Relaxed structures from a DFT study of interstitial H at the (101) twin boundary in monoclinic HfO2

They can include metastable forms and reference structures, such as a clean host or a free molecule. Learned potentials proposed many of the starting structures, and made any amorphous part.

A periodic cell (HHf80O160, charge +1), relaxed in r2SCAN:
241
Lattice="5.1817 7.9432 0 -5.1817 7.9432 0 0 0 33.8204" pbc="T T T"
Hf -2.734 7.98 0.098
Hf 2.448 7.979 0.098
O -3.859 6.014 0.164
O 1.323 6.014 0.165
O -1.062 9.157 0.281
O 4.119 9.157 0.281
O 1.226 3.839 1.542
O -1.619 6.902 1.476
O 3.562 6.902 1.477
O 1.226 11.783 1.542
Hf -0.211 5.461 1.598
Hf -0.211 13.404 1.597
Hf 0.177 2.015 1.711
Hf 0.178 9.959 1.71
O -1.393 3.714 1.802
O -1.393 11.657 1.802
O -3.637 8.424 1.885
O 1.544 8.424 1.885
O 1.25 5.884 3.135
O -1.016 8.969 3.107
O 4.165 8.969 3.108
O 1.25 13.828 3.135
Hf -2.389 7.484 3.327
Hf 2.792 7.484 3.328
Hf 2.362 4.055 3.417
Hf 2.362 11.999 3.416
O -1.276 5.67 3.636
O -1.277 13.613 3.637
O 0.949 2.593 3.658
O 0.949 10.537 3.658
O -1.671 3.033 4.783
O -3.882 7.924 4.812
O 1.3 7.924 4.814
O -1.673 10.974 4.784
Hf -0.24 1.603 4.989
Hf -0.24 9.546 4.988
Hf 0.198 6.105 5.103
Hf 0.197 14.047 5.102
O 1.661 4.708 5.337
O -1.355 7.719 5.305
O 3.827 7.718 5.306
O 1.662 12.653 5.335
O 1.241 2.04 6.5
O -0.913 5.041 6.478
O 1.244 9.978 6.499
O -0.917 12.977 6.48
Hf -2.393 11.594 6.682
Hf 2.795 11.598 6.68
Hf -2.834 8.161 6.781
Hf 2.351 8.161 6.783
O -4.307 6.777 7.028
O 0.881 6.775 7.032
O -1.282 9.772 6.988
O 3.901 9.772 6.991
O -1.722 7.085 8.148
O 1.319 4.09 8.193
O 3.462 7.083 8.155
O 1.313 12.032 8.177
Hf -0.236 5.704 8.37
Hf 0.202 10.211 8.449
Hf -0.241 13.643 8.364
Hf 0.198 2.272 8.46
O -1.348 3.879 8.684
O -3.513 8.828 8.708
O 1.667 8.819 8.713
O -1.351 11.808 8.701
O -0.909 9.135 9.826
O 4.255 9.147 9.829
O -3.95 6.133 9.864
O 1.244 6.115 9.89
Hf -2.398 7.755 10.038
Hf 2.787 7.752 10.044
Hf 2.35 12.273 10.144
Hf 2.356 4.303 10.165
O 0.897 2.918 10.393
O -1.287 5.937 10.358
O 0.889 10.868 10.378
O -1.297 13.855 10.367
O -1.697 3.287 11.523
O -3.913 8.17 11.537
O 1.303 8.198 11.551
O -1.702 11.155 11.626
Hf -0.258 1.877 11.723
Hf -0.194 9.79 11.704
Hf 0.18 6.385 11.846
Hf 0.167 14.286 11.831
O -1.379 7.992 12.036
O 3.824 7.991 12.044
O 1.622 4.948 12.1
O 1.619 12.886 12.073
O 1.262 2.292 13.201
O -0.994 5.411 13.205
O 1.25 10.28 13.233
O -1.02 13.334 13.205
Hf -2.39 3.936 13.421
Hf -2.447 11.902 13.43
Hf -2.958 8.379 13.451
Hf 2.357 8.451 13.527
O -1.274 2.101 13.72
O -4.235 6.914 13.745
O 0.975 6.973 13.745
O -1.186 9.817 13.855
H -1.079 8.919 14.356
O -1.535 7.577 14.943
O 1.346 4.275 15.048
O 3.6 7.508 14.975
Hf -0.196 5.974 15.14
O 1.389 12.267 15.085
Hf -0.238 13.907 15.158
Hf 0.174 2.514 15.267
O -1.241 4.149 15.318
O -3.599 9.008 15.346
O -1.26 12.059 15.288
O 1.6 9.033 15.394
Hf 0.283 10.547 15.353
O -4.159 6.785 16.571
O 1.04 6.768 16.574
O -1.308 9.93 16.707
O 3.848 9.918 16.698
Hf -2.491 7.962 16.772
Hf 2.708 7.95 16.771
Hf -2.428 4.022 17.042
O -1.373 5.992 17.036
Hf -2.464 11.913 17.029
O 3.828 5.931 17.065
O 1.068 2.77 17.183
O 1.088 10.762 17.227
O 1.58 5.042 18.378
O 1.612 13.017 18.388
Hf 0.195 6.507 18.532
O -1.248 8.124 18.453
O 3.942 8.116 18.45
Hf 0.191 14.441 18.533
Hf -0.186 1.997 18.641
O -3.801 8.24 18.696
O 1.378 8.243 18.699
Hf -0.194 9.942 18.659
O -1.528 3.561 18.795
O -1.557 11.483 18.796
O 1.017 2.973 20.015
O -1.273 6.079 20.036
O 3.905 6.073 20.037
O 1.014 10.93 20.02
Hf -2.81 4.483 20.265
Hf 2.366 4.478 20.257
Hf -2.382 7.909 20.351
Hf 2.802 7.91 20.352
O -3.933 6.29 20.541
O 1.249 6.289 20.532
O -0.961 9.369 20.567
O 4.215 9.371 20.561
O -1.318 4.034 21.715
O -3.542 8.919 21.692
O 1.64 8.921 21.691
O -1.32 11.974 21.715
Hf 0.219 2.416 21.923
Hf 0.221 10.363 21.93
Hf -0.219 5.857 22.035
Hf -0.221 13.798 22.035
O 1.334 4.238 22.206
O -1.689 7.248 22.241
O 3.494 7.25 22.24
O 1.336 12.184 22.213
O -1.268 1.974 23.403
O -4.283 6.91 23.385
O 0.902 6.91 23.384
O -1.268 9.917 23.404
Hf -2.82 8.305 23.615
Hf 2.363 8.306 23.615
Hf -2.372 3.798 23.718
Hf -2.375 11.74 23.716
O 1.254 2.182 23.894
O -0.895 5.176 23.935
O 1.254 10.126 23.895
O -0.897 13.118 23.936
O 1.689 4.869 25.057
O -1.338 7.858 25.085
O 3.843 7.859 25.085
O 1.69 12.813 25.058
Hf 0.214 6.253 25.301
Hf 0.213 14.196 25.301
Hf -0.228 1.743 25.392
Hf -0.229 9.686 25.392
O -1.709 3.123 25.619
O -3.857 8.078 25.589
O 1.325 8.078 25.588
O -1.709 11.066 25.618
O 0.884 2.818 26.74
O 0.884 10.761 26.74
O -1.269 5.811 26.779
O -1.27 13.754 26.779
Hf 2.358 4.199 26.976
Hf 2.358 12.142 26.977
Hf -2.378 7.633 27.079
Hf 2.804 7.634 27.078
O 1.253 6.019 27.27
O -0.91 9.024 27.291
O 4.272 9.024 27.291
O 1.253 13.962 27.27
O -3.511 8.689 28.434
O 1.671 8.689 28.434
O -1.349 3.755 28.465
O -1.349 11.698 28.465
Hf 0.205 2.14 28.658
Hf 0.205 10.083 28.658
Hf -0.233 5.579 28.768
Hf -0.234 13.522 28.768
O 1.306 3.961 28.959
O -1.661 7.012 28.985
O 3.521 7.013 28.985
O 1.306 11.904 28.959
O -4.23 6.568 30.111
O 0.952 6.568 30.111
O -1.269 9.647 30.135
O 3.913 9.647 30.135
Hf -2.817 8.029 30.342
Hf 2.365 8.029 30.342
Hf -2.385 11.459 30.431
Hf 2.797 11.459 30.431
O -3.926 9.86 30.637
O 1.256 9.86 30.637
O -1.017 5.005 30.66
O -1.017 12.949 30.66
O 1.545 4.455 31.884
O 1.545 12.398 31.884
Hf 0.177 5.989 32.048
O -1.395 7.689 31.97
O 3.787 7.689 31.97
Hf 0.177 13.932 32.048
Hf -0.211 1.49 32.158
O -3.957 7.813 32.225
O 1.225 7.813 32.225
Hf -0.211 9.433 32.158
O -1.616 2.933 32.293
O -1.616 10.876 32.293
O -1.063 5.185 33.487
O -1.063 13.128 33.487
O 1.326 2.039 33.606
O 1.326 9.983 33.606
Hf 2.447 4.006 33.66
Hf 2.448 11.949 33.66

A periodic cell (HHf80O160, charge +1), relaxed in r2SCAN:
241
Lattice="5.1817 7.9432 0 -5.1817 7.9432 0 0 0 33.8204" pbc="T T T"
Hf -2.717 7.921 0.094
Hf 2.464 7.921 0.094
O -3.841 5.956 0.161
O 1.34 5.956 0.161
O -1.046 9.099 0.28
O 4.136 9.1 0.28
O 1.246 3.782 1.538
O -1.6 6.844 1.472
O 3.581 6.845 1.472
O 1.246 11.725 1.538
Hf -0.192 5.404 1.596
Hf -0.192 13.346 1.595
Hf 0.196 1.959 1.708
Hf 0.197 9.902 1.708
O -1.372 3.657 1.803
O -1.373 11.6 1.802
O -3.617 8.369 1.883
O 1.565 8.369 1.883
O 1.271 5.83 3.131
O -0.994 8.914 3.107
O 4.188 8.915 3.107
O 1.271 13.773 3.13
Hf -2.368 7.431 3.325
Hf 2.813 7.431 3.324
Hf 2.383 4.002 3.414
Hf 2.384 11.944 3.414
O -1.254 5.618 3.635
O -1.255 13.561 3.633
O 0.969 2.542 3.656
O 0.969 10.485 3.656
O -1.65 2.979 4.783
O -3.858 7.875 4.808
O 1.323 7.874 4.81
O -1.653 10.92 4.781
Hf -0.216 1.551 4.989
Hf -0.217 9.494 4.988
Hf 0.22 6.055 5.1
Hf 0.222 13.999 5.094
O 1.685 4.661 5.335
O -1.333 7.667 5.305
O 3.849 7.668 5.304
O 1.688 12.606 5.333
O 1.267 1.985 6.501
O -0.888 4.988 6.478
O 1.266 9.933 6.497
O -0.889 12.93 6.468
Hf -2.367 11.545 6.677
Hf 2.817 11.549 6.679
Hf -2.806 8.112 6.783
Hf 2.374 8.115 6.779
O -4.285 6.735 7.024
O 0.896 6.737 7.03
O -1.254 9.722 6.989
O 3.926 9.723 6.992
O 3.477 7.029 8.145
O 1.335 4.04 8.181
O -1.705 7.029 8.152
O 1.342 11.993 8.177
Hf -0.213 5.658 8.367
Hf -0.214 13.596 8.351
Hf 0.224 2.218 8.46
Hf 0.225 10.175 8.454
O -1.328 3.826 8.691
O -3.476 8.785 8.718
O 1.709 8.797 8.713
O -1.327 11.768 8.676
O -0.869 9.083 9.825
O 4.31 9.069 9.838
O -3.927 6.087 9.869
O 1.265 6.09 9.87
Hf -2.359 7.711 10.049
Hf 2.808 7.711 10.037
Hf 2.372 4.264 10.144
Hf -2.791 4.289 10.154
O 0.901 2.883 10.389
O -1.259 5.885 10.365
O 0.904 10.863 10.39
O -1.264 13.815 10.353
O -1.702 3.197 11.53
O -1.686 11.142 11.523
O -3.82 8.11 11.59
O 1.358 8.153 11.554
Hf -0.208 1.82 11.728
Hf -0.184 9.776 11.716
Hf 0.231 6.32 11.846
Hf 0.181 14.241 11.79
O -1.284 7.943 12.04
O 1.682 4.911 12.07
O 3.884 7.915 12.059
O 1.685 12.922 12.133
O 1.28 2.259 13.209
O -0.923 5.29 13.189
O 1.271 10.196 13.229
O -0.917 13.23 13.229
Hf -2.371 3.86 13.429
Hf -2.387 11.82 13.414
Hf 2.372 8.374 13.513
Hf -2.708 8.459 13.498
O -1.239 2.007 13.724
O -1.254 9.965 13.715
O 0.994 6.905 13.751
O -4.371 7.062 13.798
H 0.11 15.652 14.016
O -1.614 7.385 14.934
O 1.351 4.215 15.05
O 3.65 7.412 14.972
O 1.338 12.173 15.047
Hf -0.186 5.885 15.136
Hf -0.238 13.719 15.248
Hf 0.197 2.469 15.263
O -1.271 4.068 15.309
Hf 0.208 10.377 15.268
O -1.289 11.952 15.333
O -3.571 8.964 15.363
O 1.626 8.956 15.378
O -4.155 6.687 16.574
O 1.045 6.706 16.569
O -1.313 9.785 16.682
O 3.846 9.838 16.696
Hf -2.471 7.86 16.757
Hf 2.721 7.873 16.757
Hf -2.453 3.904 17.037
O -1.34 5.872 17.059
Hf -2.48 11.815 17.051
O -1.346 13.774 17.073
O 1.044 2.709 17.192
O 1.045 10.682 17.181
O 1.597 4.973 18.382
O 3.941 8.023 18.444
O 1.608 12.924 18.386
Hf 0.194 6.42 18.525
O -1.248 8.028 18.454
Hf -0.194 1.908 18.643
Hf -0.18 9.845 18.639
Hf 0.207 14.364 18.555
O -3.8 8.161 18.699
O 1.38 8.168 18.697
O -1.555 3.452 18.797
O -1.569 11.367 18.797
O 1.004 2.902 20.012
O -1.268 5.987 20.038
O 1.01 10.847 20.01
O -1.27 13.926 20.037
Hf -2.808 4.395 20.262
Hf 2.369 4.392 20.263
Hf -2.372 7.826 20.349
Hf 2.8 7.821 20.349
O -3.93 6.21 20.537
O 1.255 6.207 20.535
O -0.947 9.273 20.565
O 4.225 9.273 20.562
O -1.316 3.947 21.715
O -3.53 8.846 21.688
O 1.652 8.845 21.688
O -1.317 11.89 21.715
Hf 0.222 2.332 21.921
Hf 0.224 10.278 21.921
Hf -0.215 5.774 22.033
Hf -0.217 13.716 22.037
O 1.339 4.157 22.206
O -1.688 7.161 22.241
O 3.493 7.16 22.24
O 1.339 12.102 22.206
O -4.281 6.836 23.381
O 0.902 6.836 23.38
O -1.261 9.836 23.402
O 3.92 9.835 23.403
Hf -2.812 8.227 23.612
Hf 2.369 8.227 23.613
Hf -2.368 3.717 23.715
Hf -2.368 11.659 23.715
O 1.26 2.104 23.891
O -0.886 5.093 23.935
O 1.261 10.047 23.891
O -0.887 13.036 23.936
O 1.7 4.796 25.054
O -1.331 7.782 25.084
O 3.851 7.782 25.084
O 1.701 12.74 25.054
Hf 0.221 6.177 25.297
Hf 0.221 14.121 25.299
Hf -0.22 1.667 25.39
Hf -0.22 9.611 25.39
O -1.703 3.046 25.617
O -3.849 8.003 25.585
O 1.333 8.003 25.585
O -1.704 10.988 25.617
O 0.891 2.748 26.736
O 0.891 10.691 26.735
O -1.26 5.738 26.777
O -1.26 13.681 26.778
Hf 2.368 4.127 26.974
Hf 2.369 12.07 26.974
Hf -2.368 7.561 27.076
Hf 2.813 7.561 27.076
O 1.263 5.948 27.266
O -0.898 8.95 27.29
O 4.284 8.95 27.29
O 1.263 13.891 27.266
O -3.498 8.621 28.43
O 1.684 8.621 28.43
O -1.338 3.685 28.463
O -1.338 11.629 28.463
Hf 0.216 2.071 28.654
Hf 0.216 10.014 28.654
Hf -0.222 5.511 28.765
Hf -0.222 13.454 28.766
O 1.317 3.893 28.954
O -1.651 6.943 28.982
O 3.53 6.942 28.983
O 1.317 11.836 28.954
O -4.219 6.504 30.107
O 0.963 6.504 30.107
O -1.256 9.58 30.132
O 3.926 9.58 30.132
Hf -2.803 7.964 30.338
Hf 2.378 7.964 30.338
Hf -2.372 11.393 30.428
Hf 2.81 11.393 30.428
O -3.913 9.796 30.632
O 1.269 9.796 30.632
O -1.003 4.939 30.658
O -1.003 12.882 30.658
O 1.56 4.393 31.881
O 1.561 12.337 31.881
Hf 0.192 5.927 32.045
O -1.381 7.626 31.97
O 3.801 7.626 31.97
Hf 0.192 13.87 32.044
Hf -0.196 1.428 32.156
O -3.942 7.751 32.221
O 1.24 7.751 32.221
Hf -0.196 9.371 32.156
O -1.602 2.87 32.289
O -1.602 10.813 32.289
O -1.045 5.122 33.485
O -1.045 13.065 33.485
O -3.84 9.923 33.602
O 1.342 9.922 33.602
Hf 2.465 3.946 33.656
Hf 2.465 11.889 33.656

A periodic cell (HHf80O160, charge +1), relaxed in r2SCAN:
241
Lattice="5.1817 7.9432 0 -5.1817 7.9432 0 0 0 33.8204" pbc="T T T"
Hf -2.668 7.962 0.133
Hf 2.513 7.962 0.133
O -3.791 5.996 0.193
O 1.391 5.996 0.193
O -0.996 9.14 0.312
O 4.186 9.14 0.312
O -1.551 6.889 1.506
O 3.631 6.889 1.506
O 1.292 3.825 1.571
Hf -0.144 5.447 1.634
O 1.292 11.768 1.571
Hf -0.145 13.39 1.634
Hf 0.244 2.002 1.745
Hf 0.244 9.945 1.745
O -1.327 3.702 1.832
O -1.327 11.645 1.832
O -3.571 8.41 1.915
O 1.61 8.41 1.915
O -0.952 8.964 3.139
O 4.23 8.963 3.139
O 1.32 5.874 3.162
O 1.32 13.818 3.162
Hf -2.32 7.475 3.362
Hf 2.862 7.474 3.362
Hf 2.43 4.045 3.451
Hf 2.429 11.989 3.45
O 1.019 2.582 3.687
O -1.206 5.663 3.666
O 1.02 10.525 3.687
O -1.206 13.606 3.666
O -1.597 3.031 4.814
O -3.812 7.92 4.84
O 1.37 7.92 4.84
O -1.597 10.974 4.815
Hf -0.171 1.598 5.025
Hf -0.171 9.541 5.025
Hf 0.269 6.1 5.135
Hf 0.269 14.044 5.135
O -1.285 7.717 5.336
O 3.897 7.716 5.335
O 1.73 4.702 5.364
O 1.729 12.645 5.363
O 1.315 2.038 6.529
O -0.85 5.047 6.508
O 1.314 9.979 6.529
O -0.849 12.989 6.509
Hf -2.315 3.654 6.714
Hf -2.316 11.598 6.717
Hf -2.762 8.162 6.816
Hf 2.42 8.161 6.816
O -1.21 9.775 7.022
O 3.972 9.775 7.02
O -4.229 6.774 7.057
O 0.952 6.774 7.057
O 1.388 4.102 8.208
O -1.643 7.094 8.182
O 3.538 7.095 8.182
O 1.384 12.038 8.21
Hf -0.164 5.709 8.403
Hf -0.168 13.654 8.402
Hf 0.276 2.279 8.488
Hf 0.275 10.216 8.491
O -1.275 3.883 8.714
O -3.443 8.824 8.74
O 1.737 8.819 8.739
O -1.277 11.827 8.723
O -3.868 6.144 9.902
O 1.312 6.144 9.909
O -0.848 9.155 9.866
O 4.336 9.156 9.862
Hf -2.316 7.765 10.075
Hf 2.867 7.769 10.08
Hf -2.762 4.329 10.174
Hf 2.425 4.337 10.189
O 0.976 2.932 10.404
O -1.212 5.946 10.401
O 0.985 10.849 10.409
O -1.214 13.893 10.397
O -1.603 3.314 11.568
O -3.787 8.195 11.599
O 1.398 8.189 11.603
O -1.605 11.246 11.574
Hf -0.157 1.897 11.752
Hf -0.161 9.83 11.758
Hf 0.266 6.388 11.879
Hf 0.268 14.321 11.874
O 1.686 4.96 12.134
O -1.25 8.009 12.083
O 3.93 8.015 12.095
O 1.661 12.852 12.09
O 1.318 2.36 13.196
O -0.924 13.369 13.24
O -0.976 5.48 13.26
O 1.302 10.249 13.264
Hf -2.34 3.961 13.44
Hf -2.758 8.427 13.524
Hf 2.43 8.437 13.544
Hf -2.321 11.884 13.462
O -1.228 2.122 13.758
O -4.058 6.875 13.772
O 1.009 6.984 13.82
O -1.234 10.025 13.776
O 3.677 7.484 15.021
O 1.447 12.18 15.134
Hf 0.202 2.574 15.221
O 1.473 4.204 15.197
Hf -0.255 6.112 15.181
O -1.617 7.563 15.235
O -3.713 8.998 15.229
Hf -0.098 13.928 15.168
O -1.195 4.195 15.338
Hf 0.245 10.456 15.253
O -1.144 12.109 15.325
O 1.69 9.032 15.419
O 1.062 6.771 16.644
O -1.244 1.998 16.723
O -4.117 6.883 16.657
O -1.305 10.008 16.698
Hf 2.754 7.913 16.781
Hf -2.767 8.468 16.908
Hf -2.421 3.793 17.014
Hf -2.384 11.932 17.013
O -1.293 13.836 17.13
O 1.081 10.65 17.233
O 1.306 2.425 17.258
O -1.195 5.654 17.29
H -1.982 6.025 17.724
O 1.577 4.938 18.385
O -1.246 8.053 18.393
O 1.71 12.982 18.358
O 3.985 8.089 18.47
Hf 0.315 6.492 18.64
Hf 0.246 14.387 18.565
Hf -0.155 1.959 18.723
Hf -0.159 9.892 18.674
O -3.787 8.218 18.837
O 1.436 8.233 18.783
O -1.522 11.428 18.837
O -1.576 3.394 18.869
O 1.009 10.914 20.042
O 1.041 2.945 20.072
O -1.203 6.027 20.074
O -1.224 13.968 20.067
Hf -2.763 4.408 20.29
Hf 2.429 4.413 20.281
Hf -2.322 7.844 20.402
Hf 2.874 7.867 20.398
O -0.866 1.333 20.627
O -3.877 6.213 20.56
O 1.323 6.235 20.562
O -0.882 9.266 20.588
O -1.271 3.975 21.747
O -3.461 8.884 21.735
O 1.717 8.896 21.722
O -1.27 11.914 21.744
Hf 0.285 2.368 21.985
Hf 0.269 10.307 21.962
Hf -0.163 5.796 22.08
Hf -0.164 13.742 22.069
O 1.393 4.195 22.248
O 1.387 12.123 22.245
O -1.646 7.175 22.287
O 3.538 7.181 22.285
O -1.21 1.924 23.444
O -4.234 6.87 23.411
O 0.947 6.876 23.411
O -1.211 9.865 23.436
Hf -2.76 8.256 23.658
Hf 2.422 8.26 23.655
Hf -2.321 3.748 23.755
Hf -2.316 11.695 23.755
O 1.313 2.139 23.935
O 1.31 10.079 23.928
O -0.827 5.116 23.971
O -0.827 13.06 23.968
O 1.757 4.836 25.088
O -1.278 7.814 25.122
O 3.902 7.814 25.121
O 1.755 12.778 25.088
Hf 0.272 6.212 25.338
Hf 0.271 14.154 25.336
Hf -0.17 1.703 25.435
Hf -0.168 9.645 25.431
O -3.798 8.034 25.619
O 1.384 8.036 25.619
O -1.657 3.077 25.655
O -1.655 11.02 25.652
O 0.942 2.786 26.771
O -1.208 5.772 26.812
O 0.942 10.729 26.77
O -1.208 13.715 26.812
Hf 2.421 4.164 27.014
Hf 2.42 12.107 27.014
Hf -2.317 7.597 27.117
Hf 2.864 7.596 27.116
O -3.868 5.984 27.3
O 1.314 5.984 27.3
O -0.844 8.984 27.326
O 4.338 8.984 27.327
O -1.286 3.722 28.498
O -3.446 8.66 28.464
O 1.735 8.66 28.464
O -1.286 11.665 28.497
Hf 0.268 2.11 28.695
Hf 0.268 10.052 28.694
Hf -0.17 5.549 28.805
Hf -0.17 13.492 28.805
O 1.369 3.931 28.988
O -1.602 6.978 29.017
O 3.579 6.978 29.017
O 1.369 11.874 28.988
O -4.166 6.545 30.14
O 1.015 6.545 30.141
O -1.206 9.619 30.166
O 3.976 9.619 30.167
Hf -2.751 8.004 30.378
Hf 2.43 8.004 30.378
Hf -2.32 11.433 30.468
Hf 2.861 11.433 30.468
O -0.949 4.977 30.692
O -3.862 9.835 30.666
O 1.32 9.835 30.665
O -0.949 12.92 30.692
O 1.612 4.434 31.914
O 1.612 12.377 31.914
O -1.328 7.666 32.001
O 3.854 7.666 32.001
Hf 0.244 5.968 32.083
Hf 0.244 13.911 32.083
Hf -0.145 1.469 32.196
Hf -0.145 9.412 32.195
O -1.551 2.911 32.324
O -3.89 7.792 32.255
O 1.292 7.792 32.255
O -1.551 10.854 32.324
O -0.996 5.167 33.518
O -0.996 13.11 33.518
O -3.791 9.966 33.635
O 1.391 9.966 33.635
Hf 2.515 3.989 33.696
Hf 2.515 11.932 33.696

A periodic cell (HHf80O160, charge +1), relaxed in r2SCAN:
241
Lattice="5.1817 7.9432 0 -5.1817 7.9432 0 0 0 33.8204" pbc="T T T"
Hf -2.71 7.992 0.145
Hf 2.472 7.992 0.145
O -3.832 6.026 0.204
O 1.349 6.026 0.204
O -1.038 9.17 0.322
O 4.144 9.17 0.322
O -1.593 6.916 1.516
O 3.589 6.916 1.516
O 1.25 3.854 1.584
Hf -0.187 5.474 1.645
O 1.249 11.797 1.584
Hf -0.187 13.417 1.646
Hf 0.202 2.03 1.757
O -1.37 3.729 1.839
Hf 0.202 9.973 1.757
O -1.37 11.672 1.839
O -3.613 8.439 1.925
O 1.569 8.439 1.925
O -0.992 8.986 3.148
O 4.19 8.986 3.148
O 1.278 5.899 3.173
O 1.278 13.842 3.174
Hf -2.362 7.498 3.373
Hf 2.82 7.498 3.373
Hf 2.388 4.069 3.463
Hf 2.388 12.012 3.463
O 0.975 2.608 3.698
O -1.247 5.684 3.674
O 0.975 10.551 3.698
O -1.247 13.628 3.674
O -1.642 3.047 4.823
O -1.641 10.991 4.823
O -3.854 7.94 4.851
O 1.328 7.941 4.85
Hf -0.212 1.616 5.036
Hf -0.212 9.559 5.036
Hf 0.227 6.12 5.146
Hf 0.226 14.062 5.147
O -1.327 7.733 5.343
O 3.855 7.733 5.343
O 1.692 4.725 5.375
O 1.692 12.668 5.375
O 1.273 2.053 6.539
O -0.888 5.056 6.514
O 1.273 9.996 6.539
O -0.887 12.999 6.517
Hf -2.358 3.666 6.725
Hf -2.357 11.611 6.725
Hf -2.803 8.176 6.827
Hf 2.379 8.176 6.826
O -1.25 9.787 7.029
O 3.932 9.786 7.028
O -4.277 6.794 7.069
O 0.905 6.794 7.068
O 1.344 4.109 8.22
O -1.691 7.098 8.188
O 3.491 7.097 8.188
O 1.343 12.051 8.221
Hf -0.21 5.718 8.408
Hf -0.208 13.661 8.413
Hf 0.233 2.285 8.502
Hf 0.232 10.226 8.504
O -1.32 3.889 8.72
O 1.708 8.841 8.749
O -1.318 11.832 8.723
O -3.474 8.843 8.75
O -3.909 6.154 9.916
O 1.272 6.154 9.911
O -0.879 9.148 9.873
O 4.307 9.147 9.871
Hf -2.36 7.769 10.086
Hf 2.829 7.771 10.085
Hf -2.803 4.334 10.187
Hf 2.382 4.334 10.189
O 0.921 2.937 10.423
O -1.251 5.945 10.4
O 0.921 10.876 10.423
O -1.251 13.889 10.405
O -1.672 3.274 11.561
O -3.831 8.207 11.601
O 1.354 8.206 11.596
O -1.666 11.225 11.568
Hf -0.203 1.883 11.769
Hf -0.203 9.825 11.769
Hf 0.241 6.391 11.86
Hf 0.235 14.33 11.887
O 1.652 4.945 12.114
O -1.3 8 12.091
O 3.878 8.002 12.092
O 1.643 12.878 12.114
O -0.964 5.399 13.227
O 1.27 2.316 13.27
O 1.276 10.241 13.279
O -0.959 13.352 13.255
Hf -2.378 3.919 13.448
Hf -2.795 8.448 13.545
Hf 2.391 8.434 13.548
Hf -2.362 11.884 13.455
O -1.254 2.099 13.766
O -4.144 6.945 13.794
O 1.025 6.941 13.781
O -1.25 10.045 13.767
O -1.533 7.511 15.019
O 3.684 7.544 15.015
O 1.391 4.279 15.105
Hf -0.223 5.952 15.099
O 1.388 12.213 15.092
Hf -0.164 13.906 15.176
Hf 0.23 2.533 15.262
O -1.24 4.144 15.338
Hf 0.224 10.466 15.27
O -3.554 9.026 15.42
O 1.596 8.991 15.441
O -1.217 12.075 15.36
O 1.177 6.729 16.557
O -4.099 6.763 16.618
O -1.309 9.912 16.747
O 3.873 9.934 16.725
Hf -2.45 7.95 16.795
Hf 2.843 8.056 16.775
H 1.561 5.942 17.02
Hf -2.444 4.002 17.056
O -1.258 5.95 17.109
O 3.867 5.959 17.107
Hf -2.388 11.823 17.052
O 1.091 2.773 17.224
O 1.081 10.747 17.23
O 1.601 5.085 18.335
O 1.635 13.013 18.43
O -1.222 8.115 18.495
O 3.983 8.149 18.502
Hf 0.215 14.445 18.563
Hf -0.15 2.025 18.686
Hf 0.146 6.515 18.675
O 1.388 8.228 18.737
Hf -0.143 9.932 18.68
O -1.533 3.548 18.829
O -3.779 8.247 18.753
O -1.528 11.475 18.849
O 1.032 3.013 20.052
O -1.27 6.088 20.107
O 3.914 6.088 20.067
O 1.034 10.921 20.056
Hf -2.803 4.472 20.303
Hf 2.402 4.492 20.288
Hf -2.388 7.932 20.407
Hf 2.828 7.93 20.389
O -3.919 6.287 20.584
O 1.252 6.273 20.566
O -0.94 9.359 20.606
O 4.237 9.386 20.613
O -3.529 8.943 21.737
O 1.652 8.921 21.729
O -1.31 11.984 21.743
O -1.306 4.043 21.761
Hf 0.23 2.439 21.976
Hf 0.23 10.36 21.97
Hf -0.208 5.864 22.105
Hf -0.204 13.808 22.078
O 1.354 4.251 22.25
O 1.345 12.181 22.25
O -1.684 7.254 22.294
O 3.503 7.253 22.275
O -1.254 1.983 23.445
O -4.271 6.925 23.424
O 0.917 6.919 23.431
O -1.255 9.928 23.444
Hf -2.805 8.318 23.668
Hf 2.382 8.314 23.659
Hf -2.365 3.805 23.765
Hf -2.361 11.752 23.763
O 1.267 2.196 23.939
O 1.27 10.129 23.934
O -0.876 5.178 23.987
O -0.877 13.124 23.974
O 1.708 4.882 25.101
O -1.322 7.869 25.128
O 3.861 7.868 25.125
O 1.705 12.824 25.098
Hf 0.228 14.207 25.346
Hf -0.212 1.756 25.441
Hf 0.232 6.265 25.357
Hf -0.211 9.698 25.441
O -3.841 8.088 25.63
O 1.343 8.088 25.631
O -1.699 3.129 25.661
O -1.696 11.074 25.661
O 0.901 2.832 26.781
O -1.252 5.821 26.822
O 0.901 10.774 26.78
O -1.252 13.765 26.819
Hf 2.378 4.211 27.025
Hf 2.376 12.155 27.026
Hf -2.361 7.646 27.127
Hf 2.823 7.646 27.126
O -3.911 6.031 27.31
O 1.271 6.031 27.313
O -0.888 9.033 27.334
O 4.294 9.033 27.334
O -1.329 3.767 28.506
O -3.491 8.703 28.475
O 1.691 8.703 28.475
O -1.328 11.71 28.506
Hf 0.225 2.153 28.706
Hf 0.225 10.096 28.705
Hf -0.213 5.593 28.817
Hf -0.213 13.536 28.816
O 1.327 3.973 29
O -1.644 7.023 29.027
O 3.538 7.023 29.026
O 1.327 11.917 28.999
O -4.208 6.584 30.151
O 0.974 6.583 30.152
O -1.249 9.66 30.175
O 3.933 9.66 30.175
Hf -2.794 8.044 30.39
Hf 2.387 8.044 30.39
Hf -2.363 11.473 30.479
Hf 2.818 11.473 30.479
O -0.992 5.017 30.702
O -3.905 9.874 30.677
O 1.277 9.874 30.677
O -0.992 12.96 30.701
O 1.569 4.47 31.925
O 1.569 12.413 31.925
O -1.369 7.702 32.009
O 3.812 7.702 32.008
Hf 0.202 6.003 32.096
Hf 0.202 13.946 32.095
Hf -0.187 1.504 32.207
Hf -0.187 9.448 32.207
O -1.594 2.946 32.334
O -3.932 7.827 32.267
O 1.25 7.827 32.268
O -1.594 10.889 32.334
O -1.038 5.2 33.528
O -1.038 13.143 33.528
O -3.833 9.999 33.646
O 1.348 9.999 33.646
Hf 2.472 4.022 33.708
Hf 2.471 11.965 33.708
